DFT results

crystal  system  functional  remark  minimum segregation energy over all sites, relative to a substitutional site in bulk RuAl (negative if bound) [eV]
Ni substituting for Ru at the Σ3 (112)[1-10] symmetric tilt grain boundary in CsCl-type RuAl  one solute atom per 0.87 nm²  DFT (PBEsol)  not checked against measurements  -0.02